Simulation summary

[r²SCAN molecular dynamics] dimerized Si(100) (2×1) with a single F chemisorbed on every dimer atom, one impact of a neutral 5 eV Cl atom, at normal incidence onto a 0 K slab, aimed 0.1 Å from the highest Si, flight line 0.59 Å from F (height 1.5 Å above the top) and 0.10 Å from Si (at the top) (remark: one trajectory, not a mean): max. Cl depth relative to the highest host atom (positive below, negative above) = -0.60 Å, projectile–F distance of closest approach = 1.79 Å, projectile–Si distance of closest approach = 2.00 Å, highest recoil energy among the slab's silicon atoms = 2.42 eV, highest recoil energy among the slab's fluorine atoms = 3.07 eV